DFT results

a (11-20)-oriented ordered Sr0.5Ca0.5AgAs surface [P-3m1, trigonal] (thickness t = 6.7 Å) was studied in r2SCAN+rVV10, where its ionization energy equals 4.1 eV.